Calculated properties

WC predicts that a (001)-oriented film of Au-Al compound Au₂Al (about 11 Å thick) has a work function φ of 4.7 eV. r²SCAN+D3(BJ) predicts that the (101̄0) surface plane of In₃Se (indium selenide) (space group R3̄m) (4.5 Å film) (remark: doubtful) has a work function φ of 4.2 eV.